Calculated properties

compound	space group	case	functional	result
Hf3Ta3BC5	P1	-	PBE	N(E) within ~0.4 eV of E$_F$ 0.259 states/eV per atom
Al$_2$NP(11$\bar{2}$0) slab	R3m, no. 160	6.9-Å-thick slab	PBE	electron affinity χ 3.88 eV